Computed values

When Ag2MgSiS3Se (Cm) is calculated with HSE06, the mass density is 4.057 g cm⁻³, the avg. NN distance rNN is 2.302 Å, the lattice parameter a is 7.910 Å, the lattice parameter b is 7.792 Å, the length of lattice vector c is 7.076 Å and the angle β between the conventional lattice vectors a and c is 123.7 degrees.